DFT results

Calculations on the band of the O-H stretch of hydrogen-bonded OH bonded to Si (the lower in wavenumber of 2 such; one mode per cell) at the reacting site before the step Sn-O-H* + HfCl4 → Sn-O-HfCl3* + HCl (earlier: SnCl4 binds at O-H and loses Cl as HCl, then H2O replaces the grafted group's Cl with OH, releasing HCl (three times)) on (101)-oriented alpha-cristobalite SiO2 with 4.9 Q3 Si-OH surface sites per nm² (1.6 nm² cell) with GGA-PBEsol (remark: not checked against measurements; rough, from few k-points) yield an integrated IR absorption intensity per cell, summed over both in-plane polarisations of 2100 km/mol. With r2SCAN+rVV10, we obtain for the band of the umbrella of SiH3 bonded to Si (one mode per cell) at the reacting site after the step Si2H6(g) → Si2H5* + H* (at two bonded surface atoms (bare Si and bare Ge)) on (110)-oriented silicon with hydrogen surface termination outside the reaction site (1.3 nm² cell) (remark: not checked against measurements; the product may have lower forms) an absolute IR intensity A per cell (E-field perpendicular to the surface) of 30 km/mol. Calculations on the band of the rock of CH3 bonded to N (the 3rd highest in wavenumber of 3 such; 4 modes per cell) at the reacting site before the step N-Hf(NH2)(NMe2)2* + NH3 → N-Hf(NH2)2(NMe2)* + HNMe2 (earlier: Hf(NMe2)4 binds at N-H and loses NMe2 as HNMe2, then NH3 replaces the grafted group's NMe2 with NH2, releasing HNMe2) on β-Si3N4(0001) functionalized with NH2 at 6.0/nm² and NH at 6.0/nm² (1.5 nm² cell) with GGA-PBEsol (remark: not checked against measurements; rough, from few k-points) yield an integrated IR absorption intensity per cell, summed over both in-plane polarisations of 1.7 km/mol.